DFT results

MACE-MPA-0 (machine-learned potential) gives Mg$_{3}$CdZn$_{2}$O$_{6}$ (Cm, no. 8) a shear modulus (Hill average) of 37.23 GPa and a Young's modulus (Hill average) of 100.6 GPa.